First-principles data

IrO2 (P42/mnm), dissolved La, rich limits set by the pure elements or spontaneous vacancies, ignoring other compounds | PBEsol on r2SCAN geometries (remark: the same calculation in r2SCAN missed its lab check; this route is in doubt) | equilibrium activation energy of diffusion by Ir vacancies, from its most stable site (Ir-rich): 6.46 eV | equilibrium activation energy of diffusion by Ir vacancies, from its most stable site (O-rich): 3.81 eV